Calculated properties

When kutnahorite (CaMn(CO3)2) is calculated with r2SCAN+U shifted to the HSE06 gap, the n_∞ is 1.69, the high-frequency dielectric constant is 2.84, the refractive index n (λ = 589 nm) is 1.70, the long-wavelength birefringence is 0.184, the birefringence at 589 nm is 0.194 and the constringence is 54. Measurements on it find a refractive index of 1.535 (kutnohorite, at 589 nm, along c) and a size of the birefringence of 0.19 (kutnahorite, at 589 nm).
We ran r2SCAN shifted to the HSE06 gap on RaGdSi4N7 (space group P63mc, #186) and found that its n_∞ is 2.17, its high-frequency dielectric constant is 4.71, its refractive index n (λ = 589 nm) is 2.22, its long-wavelength birefringence is 0.004, its birefringence at 589 nm is 0.006 and its constringence is 35.
When Rb3Be2PaO6 (space group P-3m1) is calculated with r2SCAN shifted to the HSE06 gap, the n_∞ is 1.73, the high-frequency dielectric constant is 3.00, the refractive index n (λ = 589 nm) is 1.76, the long-wavelength birefringence is 0.004, the birefringence at 589 nm is 0.003 and the constringence is 37.
We ran r2SCAN+U shifted to the HSE06 gap on Sr4Fe3MoO12 (space group Im-3m, #229) and found that its n_∞ is 2.63, its high-frequency dielectric constant is 6.91, its refractive index n (λ = 589 nm) is 2.30, its direct-transition absorption onset at α = 1 × 10⁴ cm⁻¹ is 1.33 eV, its computed absorption threshold measured from the band-gap energy is 0.01 eV and its direct-transition absorption onset at α = 10 × 10⁴ cm⁻¹ is 1.67 eV.
We ran r2SCAN+rVV10 shifted to the HSE06 gap on Li2NpSnBr8 (space group P-1, #2) and found that its n_∞ is 2.02, its high-frequency dielectric constant is 4.08, its refractive index n (λ = 589 nm) is 2.13, its long-wavelength birefringence is 0.138, its birefringence at 589 nm is 0.226 and its direct-transition absorption onset at α = 1 × 10⁴ cm⁻¹ is 1.92 eV.
We ran r2SCAN shifted to the HSE06 gap on K3Li2PtF9 (space group P-3m1, #164) and found that its n_∞ is 1.52, its high-frequency dielectric constant is 2.32, its refractive index n (λ = 589 nm) is 1.54, its long-wavelength birefringence is 0.011, its birefringence at 589 nm is 0.013 and its constringence is 54.
We ran r2SCAN+rVV10 shifted to the HSE06 gap on CsKNa2S2 (space group P4mm, #99) and found that its n_∞ is 1.89, its high-frequency dielectric constant is 3.56, its refractive index n (λ = 589 nm) is 1.96, its long-wavelength birefringence is 0.024, its birefringence at 589 nm is 0.027 and its constringence is 17.
We ran r2SCAN shifted to the HSE06 gap on BaGeO3 (space group P-1) and found that its n_∞ is 1.74, its high-frequency dielectric constant is 3.01, its refractive index n (λ = 589 nm) is 1.76, its long-wavelength birefringence is 0.011, its birefringence at 589 nm is 0.011 and its constringence is 49. Measurements on BaGeO3 (hexagonal) find a refractive index of 1.678 (at 589 nm, least principal value).
When CrHP2O7·7H2O (space group P-1, #2) is calculated with r2SCAN+U+rVV10 shifted to the HSE06 gap, the n_∞ is 1.54, the high-frequency dielectric constant is 2.38, the refractive index n (λ = 589 nm) is 1.55, the long-wavelength birefringence is 0.023, the birefringence at 589 nm is 0.025 and the constringence is 73.
We ran r2SCAN+rVV10 shifted to the HSE06 gap on CmPSe4 (space group P-1, #2) and found that its n_∞ is 2.58, its high-frequency dielectric constant is 6.64, its refractive index n (λ = 589 nm) is 2.82, its long-wavelength birefringence is 0.203, its birefringence at 589 nm is 0.268 and its direct-transition absorption onset at α = 1 × 10⁴ cm⁻¹ is 2.46 eV.
We ran r2SCAN shifted to the HSE06 gap on Sr2GeO4 (space group Pna21) and found that its n_∞ is 1.77, its high-frequency dielectric constant is 3.13, its refractive index n (λ = 589 nm) is 1.79, its long-wavelength birefringence is 0.015, its birefringence at 589 nm is 0.016 and its constringence is 50.
We ran r2SCAN+rVV10 shifted to the HSE06 gap on Na2InNpCl6 (space group R3, #146) and found that its n_∞ is 1.74, its high-frequency dielectric constant is 3.04, its refractive index n (λ = 589 nm) is 1.78, its long-wavelength birefringence is 0.005, its birefringence at 589 nm is 0.009 and its constringence is 32.
We ran r2SCAN shifted to the HSE06 gap on CeZnN2 (space group R-3m, #166) and found that its n_∞ is 2.59, its high-frequency dielectric constant is 6.73, its refractive index n (λ = 589 nm) is 2.83, its long-wavelength birefringence is 0.024, its birefringence at 589 nm is 0.032 and its direct-transition absorption onset at α = 1 × 10⁴ cm⁻¹ is 2.89 eV.
We ran r2SCAN+rVV10 shifted to the HSE06 gap on C4H2N2O2STl2 (space group P21/c) and found that its n_∞ is 2.19, its high-frequency dielectric constant is 4.80, its refractive index n (λ = 589 nm) is 2.30, its long-wavelength birefringence is 0.371, its birefringence at 589 nm is 0.436 and its constringence is 14.
We ran r2SCAN+rVV10 shifted to the HSE06 gap on Rb3USb3Se8 (space group R-3m, #166) and found that its n_∞ is 2.77, its high-frequency dielectric constant is 7.66, its refractive index n (λ = 589 nm) is 3.13, its long-wavelength birefringence is 0.373, its birefringence at 589 nm is 0.573 and its direct-transition absorption onset at α = 1 × 10⁴ cm⁻¹ is 2.22 eV.
When BaTiTeO6 (space group P-31c, #163) is calculated with r2SCAN shifted to the HSE06 gap, the n_∞ is 1.90, the high-frequency dielectric constant is 3.60, the refractive index n (λ = 589 nm) is 1.94, the long-wavelength birefringence is 0.080, the birefringence at 589 nm is 0.090 and the constringence is 32.
When KCeAgTe3 (space group P21/m, #11) is calculated with r2SCAN+rVV10 shifted to the HSE06 gap, the n_∞ is 3.02, the high-frequency dielectric constant is 9.11, the refractive index n (λ = 589 nm) is 2.98, the long-wavelength birefringence is 0.447, the birefringence at 589 nm is 0.398 and the direct-transition absorption onset at α = 1 × 10⁴ cm⁻¹ is 0.82 eV.
When K2UB2O7 (space group C2/c, #15) is calculated with r2SCAN shifted to the HSE06 gap, the n_∞ is 1.70, the high-frequency dielectric constant is 2.88, the refractive index n (λ = 589 nm) is 1.72, the long-wavelength birefringence is 0.071, the birefringence at 589 nm is 0.070 and the constringence is 37.
We ran r2SCAN+rVV10 shifted to the HSE06 gap on VSe2 (space group Fmm2, #42) and found that its n_∞ is 3.85, its high-frequency dielectric constant is 14.8, its refractive index n (λ = 589 nm) is 3.74, its long-wavelength birefringence is 0.818, its birefringence at 589 nm is 0.504 and its direct-transition absorption onset at α = 1 × 10⁴ cm⁻¹ is 0.89 eV.
We ran r2SCAN+rVV10 shifted to the HSE06 gap on RbPb2NpBr8 (space group P2/m, #10) and found that its n_∞ is 1.93, its high-frequency dielectric constant is 3.73, its refractive index n (λ = 589 nm) is 2.00, its long-wavelength birefringence is 0.065, its birefringence at 589 nm is 0.081 and its constringence is 18.
We ran r2SCAN+U shifted to the HSE06 gap on Fe4Ti2O9 (space group Cc) and found that its n_∞ is 2.44, its high-frequency dielectric constant is 5.94, its refractive index n (λ = 589 nm) is 2.41, its long-wavelength birefringence is 0.157, its birefringence at 589 nm is 0.339 and its direct-transition absorption onset at α = 1 × 10⁴ cm⁻¹ is 1.64 eV.
We ran r2SCAN shifted to the HSE06 gap on PbAlRuO6 (space group P-31c) and found that its n_∞ is 2.70, its high-frequency dielectric constant is 7.30, its refractive index n (λ = 589 nm) is 3.50, its long-wavelength birefringence is 0.107, its birefringence at 589 nm is 0.113 and its direct-transition absorption onset at α = 1 × 10⁴ cm⁻¹ is 2.03 eV.
When Rb7O2Cl3 (space group I4/mmm) is calculated with r2SCAN+rVV10 shifted to the HSE06 gap, the n_∞ is 1.60, the high-frequency dielectric constant is 2.56, the refractive index n (λ = 589 nm) is 1.65, the long-wavelength birefringence is 0.031, the birefringence at 589 nm is 0.158 and the direct-transition absorption onset at α = 1 × 10⁴ cm⁻¹ is 2.03 eV.
When IO2 (space group P21/c) is calculated with r2SCAN+rVV10 shifted to the HSE06 gap, the n_∞ is 2.30, the high-frequency dielectric constant is 5.27, the refractive index n (λ = 589 nm) is 2.42, the long-wavelength birefringence is 0.314, the birefringence at 589 nm is 0.373 and the direct-transition absorption onset at α = 1 × 10⁴ cm⁻¹ is 3.00 eV.
When W2MoSe2S4 (space group P3m1, #156) is calculated with r2SCAN+rVV10 shifted to the HSE06 gap, the n_∞ is 3.39, the high-frequency dielectric constant is 11.5, the refractive index n (λ = 589 nm) is 4.18, the long-wavelength birefringence is 0.756, the birefringence at 589 nm is 1.516 and the direct-transition absorption onset at α = 1 × 10⁴ cm⁻¹ is 1.92 eV.
We ran r2SCAN shifted to the HSE06 gap on AcAlF6 (space group R-3m, #166) and found that its n_∞ is 1.53, its high-frequency dielectric constant is 2.33, its refractive index n (λ = 589 nm) is 1.53, its long-wavelength birefringence is 0.019, its birefringence at 589 nm is 0.020 and its constringence is 120.
When BSe (space group P-3m1) is calculated with r2SCAN+rVV10 shifted to the HSE06 gap, the n_∞ is 2.57, the high-frequency dielectric constant is 6.61, the refractive index n (λ = 589 nm) is 2.69, the long-wavelength birefringence is 0.456, the birefringence at 589 nm is 0.513 and the constringence is 19.
We ran r2SCAN shifted to the HSE06 gap on EuHo2S4 (space group Pnma, #62) and found that its n_∞ is 2.45, its high-frequency dielectric constant is 5.98, its refractive index n (λ = 589 nm) is 2.43, its long-wavelength birefringence is 0.175, its birefringence at 589 nm is 0.300 and its direct-transition absorption onset at α = 1 × 10⁴ cm⁻¹ is 1.65 eV.
When Na2PbO2 (space group Pbcn, #60) is calculated with r2SCAN shifted to the HSE06 gap, the n_∞ is 2.03, the high-frequency dielectric constant is 4.12, the refractive index n (λ = 589 nm) is 2.15, the long-wavelength birefringence is 0.044, the birefringence at 589 nm is 0.061 and the constringence is 11.
We ran r2SCAN shifted to the HSE06 gap on FrNd(SO4)2 (space group P-3) and found that its n_∞ is 1.56, its high-frequency dielectric constant is 2.43, its refractive index n (λ = 589 nm) is 1.57, its long-wavelength birefringence is 0.016, its birefringence at 589 nm is 0.016 and its constringence is 66.
When Lu2PbAt2 (space group P-3m1, #164) is calculated with r2SCAN+rVV10 shifted to the HSE06 gap, the n_∞ is 3.35, the high-frequency dielectric constant is 11.2, the refractive index n (λ = 589 nm) is 2.43, the long-wavelength birefringence is 0.606, the birefringence at 589 nm is 1.624 and the direct-transition absorption onset at α = 1 × 10⁴ cm⁻¹ is 1.14 eV.
We ran r2SCAN shifted to the HSE06 gap on Cs2Eu(CO3)2 (space group R-3m, #166) and found that its n_∞ is 1.66, its high-frequency dielectric constant is 2.76, its refractive index n (λ = 589 nm) is 1.69, its long-wavelength birefringence is 0.125, its birefringence at 589 nm is 0.131 and its constringence is 24.